Computed values

We ran rev-vdW-DF2 on the reaction N2H4* → 2 NH2* on Ir(111) precovered with 1.9 hfac per nm² (1.61 nm² cell, hfac: hexafluoroacetylacetonate) (remark: the barrier may be too low, as DFT didn't follow the whole path) and found that its transition-state N–N bond length for the bond being broken is 2.14 Å, its modulus of the imaginary harmonic frequency of the transition structure on a rigid slab is 160 cm⁻¹, its transition-state net Bader charge of the adsorbate is 0.02 e and its ΔE_ZPE‡ for the forward reaction is -0.15 eV.

When the reaction (CH3)2NNH2* → N(CH3)2* + NH2* on Rh(111) precovered with 6.0 Cl per nm² (1.01 nm² cell) is calculated with rev-vdW-DF2 (remark: the layer rearranges into a higher form than its reference, and a lower one may exist), the transition-state N–N bond length for the bond being broken is 2.46 Å, the modulus of the imaginary harmonic frequency of the transition structure on a rigid slab is 80 cm⁻¹, the transition-state net Bader charge of the adsorbate is -0.08 e and the ΔE_ZPE‡ for the forward reaction is -0.17 eV.

When the surface reaction N₂H₄(ads) → 2 NH₂(ads) on Ru(0001) with CH₃ preadsorbed at a coverage of 5.9 nm⁻² (supercell area of 1.02 nm²) is calculated with rev-vdW-DF2, the transition-state N–N bond length for the bond being broken is 1.80 Å, the modulus of the imaginary harmonic frequency of the transition structure on a rigid slab is 449 cm⁻¹, the transition-state net Bader charge of the adsorbate is -0.08 e and the ΔE_ZPE‡ for the forward reaction is -0.10 eV.